{"formula": "Ga2InSb3", "sg": "P3m1", "case": "(11-20) face, film thickness 4.4 Å", "xc": "GGA-PBEsol", "theoretical band gap [eV]": 1.0}
{"formula": "AlGaIn4N8Sc2", "sg": "Amm2", "xc": "GGA-PBE", "remark": "doubtful: the cells may differ in a second way, such as a distortion that only some of them made, so their differences needn't come from the stated change", "volumetric mass density [g/cm3]": 6.588, "⟨d_NN⟩ [Å]": 2.189, "lattice constant a [Å]": 4.556, "lattice parameter b [Å]": 6.477, "length of lattice vector c [Å]": 12.95, "average distance from Ga to its 6 nearest neighbors [Å]": 2.334}
{"formula": "InSb", "sg": "Imm2", "case": "(1 0 0) face, film thickness 11.2 Å", "xc": "GGA-PBEsol", "⟨d_NN⟩ [Å]": 3.031, "distance between the top and bottom atomic planes of the slab [Å]": 8.549, "shortest interatomic distance [Å]": 3.030}
{"formula": "Ge4SSeTe2", "sg": "Pm", "xc": "rVV10", "K_0 [GPa]": 26}
{"formula": "Hf2ZrTi2N5", "sg": "Imm2", "case": "C substituting for N (site 4 of 5), 20% C", "xc": "vdW-DF-C09", "electronic density of states near the Fermi level (within about 0.4 eV) [states/eV per atom]": 0.343}
{"formula": "Br5ClK2W", "sg": "I4mm", "xc": "GGA-PBE", "volumetric mass density [g/cm3]": 4.020, "⟨d_NN⟩ [Å]": 2.760, "lattice constant a [Å]": 7.479, "length of lattice vector c [Å]": 10.29, "average Cl nearest-neighbor distance [Å]": 2.372, "average Br nearest-neighbor distance [Å]": 2.543}
{"formula": "Al2NP", "sg": "R3m", "case": "(11-20) face, film thickness 5.2 Å", "xc": "HSE06", "theoretical lowest direct bandgap [eV]": 1.662}
{"formula": "Bi3SbSeTe5", "sg": "Cm", "case": "sheet, 3 layers", "xc": "PBE+D3(BJ)", "CBM effective mass [mₑ]": 0.11}
{"formula": "Ge7Si3", "sg": "Imm2", "xc": "PET-OMat-S (machine-learned potential)", "formation energy per atom [eV atom⁻¹]": 0.0}
{"formula": "GaH9In2", "sg": "P-3m1", "xc": "GGA-PBE", "electronic density of states near the Fermi level (within about 0.4 eV) [states/eV per atom]": 0.112}
{"formula": "InN2Sc", "sg": "P3m1", "case": "(11-20) face, film thickness 3.5 Å", "xc": "PET-OMAD-S (machine-learned potential)", "surface energy per unit area [J m-2]": 1.4}
{"formula": "NbP3Ta2", "sg": "Amm2", "case": "(0 1 0) face, film thickness 6.6 Å", "xc": "PET-OMAD-S (machine-learned potential)", "remark": "doubtful: the cells may differ in a second way, such as a distortion that only some of them made, so their differences needn't come from the stated change", "surface energy per unit area [J m-2]": 2.4}